Computed values

Within r²SCAN, an O atom (bonded to 1 In and 3 Zn; 3.98 Å from the defect) at interstitial H (charge +1; as a hydroxyl; nearest metals Zn at 2.4 Å, Zn at 2.4 Å, In at 2.7 Å, In at 2.7 Å and In at 2.7 Å) in amorphous InGaZnO4 with a low mass density of 5.24 g cm⁻³ (remark: such values missed their lab check; a learned potential made the glass) is found to have a quadrupole coupling C_Q of ¹⁷O of 1.72 MHz and a field-gradient asymmetry η of 0.14. the Si-terminated ZrSi2(021) surface with one Si atom at 0.4 Å depth replaced by Ru (axes c < a < b, Ru relaxes off the site) was studied in BEEF-vdW on rescaled rev-vdW-DF2 geometries (remark: the same calculation in rev-vdW-DF2 missed its lab check on pure metals), where its substitution energy (Ru taken from solid Ru, Si returned to solid Si) equals -0.30 eV and its segregation energy (from the like site 5.3 Å deep, negative if this site is favored) equals -1.35 eV.